RhAl₃ [P4/mmm, tetragonal], Au dopant on a Rh site (Au_Rh), substitution level 1/8 | rev-vdW-DF2 (remark: doubtful: it includes the strain energy of another functional's geometry) | substitution energy E_sub 1.26 eV
L10 CoNi, (110)-oriented surface, t_film = 8.6 Å | DFT-PBEsol | surface energy γ 2.81 J/m2
α-aluminum fluoride, Cd dopant on an Al site (Cd_Al), substitution level 1/8 | MACE-MPA-0 (machine-learned potential) | substitution energy E_sub 7.06 eV
cuprite (cuprous oxide), neutral Cu vacancy (V_Cu), supercell size: 24 atoms, chemical potential limit: O-rich | SevenNet-l3i5 (machine-learned potential) | E_form -0.17 eV
AlInPAs [Pm] | PW91 (remark: doubtful: it includes the strain energy of another functional's geometry) | mixing energy relative to In₂PAs and Al₂PAs in the R3m structure 14.55 meV per atom
SiSeS [Ima2, orthorhombic] | PBE+D3(BJ) | mixing energy relative to SiSe₂ and SiS₂ in the C2/c structure 4.352 meV per atom
ZnGeSn₂O₆ [R3, rhombohedral] | DFT (r2SCAN) | hole eff. mass (directional harmonic avg.) 1.926 mₑ
ordered Ge₀.₂Si₀.₈ [C2/m, monoclinic], (100)-oriented surface, 11.3 Å slab, dangling bonds saturated with H | HSE06@PBE | computed energy band gap 1.77 eV [experimental value: Ge0.2Si0.8 (alloy, amorphous): optical gap 1.62 eV (film, hydrogenated (a-Si1-xGex:H), glow discharge)]
Si₂CGe [P-4m2, tetragonal], (100)-oriented surface, t_film = 15.6 Å | DFT-PBEsol | computed energy band gap 0.00 eV
TaNb4VN6 [P-6] | DFT (r2SCAN) | mass density 8.578 g/cc | average nearest-neighbor distance ⟨d_NN⟩ 2.072 angstrom | lattice parameter a 5.178 angstrom | lattice constant c 5.731 angstrom | average distance between Ta and its 3 nearest neighbours 2.163 angstrom | average distance between Nb and its 3 nearest neighbours 2.090 angstrom
hexagonal zinc selenide, Fe dopant on a Zn site (Fe_Zn), 12.5% Fe doping, +2% biaxial strain in the (0001) plane | DFT-PBE | computed widest DOS gap near the Fermi level E_F 0.459 eV | computed HOMO-LUMO energy gap ΔE_HL 0.000 eV [experimental value: undoped ZnSe (wurtzite, P63mc): band gap 2.8 eV (0 K, direct)]
palladium [Fm-3m, cubic], (111)-oriented surface, t_film = 11.4 Å | PET-OMat-S (machine-learned potential) | surface energy γ 1.26 J/m2 [experimental value: Pd (fcc, Fm-3m): mean surface energy 2.1 J/m²]